Sn6Pd4La (space group I-42m) | GGA-PBEsol | bulk modulus B: 94 GPa
ordered Hf0.5Ti0.5TaO4 (space group Cm) | r²SCAN | lattice parameter a: 10.69 Å | unit-cell parameter b: 3.873 Å | unit cell dimension c: 8.043 Å
HgPb2Br4 (space group C2/m), neutral Pb vacancy, 35-atom cell, from the pure elements | HSE (remark: doubtful: it includes the strain energy of another functional's geometry) | formation energy E_f: 1.47 eV
epsilon-Al8Fe5, substitutional Au impurity at the Fe site (12-fold site), 1 of 10 replaced | GGA-PBEsol | density of states within about 0.4 eV of the Fermi energy: 0.544 states/eV per atom | electron spin polarization in an energy window around EF: -50.73 % | net spin magnetization integrated over the cell: 12.66 μB | highest spin moment of any atom: 1.861 μB